DFT results

formula; symmetry; case; method; remark; avg. NN distance rNN [Å]; film thickness measured between the outermost atomic centers [Å]; minimum atomic pair distance r_min [Å]
marcasite FeTe₂(0 0 1); Pnnm, no. 58; 3.9 Å film; GGA-PBE; doubtful; 2.412; 2.577; 2.412